Simulation summary

PBE+U run on macedonite (PTO), (110) biaxial strain, ε = +1.6% finished: calculated smallest direct gap = 2.907 eV